Simulation summary

CH₃C(C)CHC(C)CH₃* → CH₃C(C)CH* + CH₃CC* on CN/Ru(0001) (CN precoverage = 2.0 nm⁻²) (slab cell with a surface area of 1.02 nm²) was studied in rev-vdW-DF2, where its dTS(C–C) of the breaking bond equals 2.08 Å, its imaginary frequency of the transition state (magnitude, rigid slab) equals 369 cm-1, its Q_ads^TS (Bader, net) equals -1.05 e and its zero-point energy contribution to the forward activation barrier equals -0.10 eV.
the CHCC* fragmentation step giving CH* + C2* on an Mo(321) slab was studied in rev-vdW-DF2, where its dTS(C–C) of the breaking bond equals 1.89 Å, its imaginary frequency of the transition state (magnitude, rigid slab) equals 350 cm-1, its Q_ads^TS (Bader, net) equals -2.20 e and its zero-point energy contribution to the forward activation barrier equals -0.08 eV.
Within rev-vdW-DF2, the dissociation of adsorbed CH₂CH into adsorbed CH₂ and CH on the Si-terminated NiSi₂(111) surface is found to have a dTS(C–C) of the breaking bond of 2.66 Å, an imaginary frequency of the transition state (magnitude, rigid slab) of 129 cm-1, a Q_ads^TS (Bader, net) of -2.15 e and a zero-point energy contribution to the forward activation barrier of -0.10 eV.
Within rev-vdW-DF2, the reaction CH2CCH* → CH2C* + CH* on Ir(111) is found to have a dTS(C–C) of the breaking bond of 2.22 Å, an imaginary frequency of the transition state (magnitude, rigid slab) of 199 cm-1, a Q_ads^TS (Bader, net) of -0.50 e and a zero-point energy contribution to the forward activation barrier of -0.05 eV.